With DFT-LDA, we obtain for ReSSe in P6_3mc, #186 a V/N of 17.7 Å³/atom. Calculations on K3NaTe2O6 in P-3, #147 (-3.6% equibiaxial strain in (0001)) with optB86b-vdW yield an electron effective mass m* of 1.16 m_0. Calculations on AlC2N in Pmm2, #25 with PET-OMat-S (machine-learned potential) yield an enthalpy of formation of 0.37 eV atom⁻¹. With GFN1-xTB (tight binding), we obtain for rutile TiO2 in P42/mnm (+3% shear strain between [001] and [100]) a m_h* (harmonic average over directions) of 0.860 m_0, an E(ε) − E(0) of 2.660 meV per atom and a shear component of the stress tensor of 3.059 GPa. When unstrained TiO2 (anatase, I41/amd) is measured, the hole mass is 0.8 m_e. Calculations on Mg2Zn2S3Se in P3m1, #156 with r2SCAN meta-GGA yield a m_h* (harmonic average over directions) of 0.638 m_0. Calculations on GeSc2Se2Te2 in C2, #5 (ordered C2 structure) with AM05 (remark: doubtful: it includes the strain energy of another functional's geometry) yield an enthalpy of formation of -1.00 eV atom⁻¹. Calculations on Hg3Sb2P4 in P-43m, #215 with r2SCAN meta-GGA yield a V/N of 26.7 Å³/atom. Calculations on Cd4SSeTe2 in Pm with GGA-PBEsol yield a shortest Cd–X distance (X in the first shell) of 2.525 Å and a maximum first-shell Cd–neighbour separation r_max of 2.817 Å. Calculations on Zn2TiSiO6 in R3, #146 with MACE-MPA-0 (machine-learned potential) yield a bulk modulus B of 205 GPa. With GGA-PBE, we obtain for Na2TaNbO6 in P4/mmm, #123 (-4.5% equibiaxial strain in (001)) (remark: doubtful) an electron effective mass m* of 0.35 m_0. With GGA-PBE, we obtain for Si2GeO6 in C2, #5 (uniaxial [100] strain of +1.5%) a V/N of 13.8 Å³/atom. With BLYP, we obtain for La3Rh2 in R-3 a V/N of 28.4 Å³/atom. Calculations on 6H-SiC in P63mc (started as P63mc) with DFT-LDA (remark: doubtful: it includes the strain energy of another functional's geometry) yield a total energy with respect to the Pmma structure of -755.9 meV per atom. With PET-OMAD-S+D3(BJ) (machine-learned potential), we obtain for rhombohedral LaGaO3 (+2.4% equibiaxial strain in (0001)) an E(ε) − E(0) of 11.97 meV per atom and a direction-averaged in-plane stress σ_ip (positive for tension) of 6.183 GPa. Calculations on rutile HfO2 in P42/mnm with WC yield a theoretical E_g of 3.94 eV. In experiments on HfO2 (monoclinic, P21/c), the band gap is 5.7 eV. Calculations on YScB2O6 in R-3 (+1% biaxial strain in the (0001) plane) with DFT-LDA yield a theoretical E_g of 4.56 eV.